SbAsTe3 in C2/m, monoclinic | r²SCAN+rVV10 | elastic shear modulus: 19 GPa | E: 46 GPa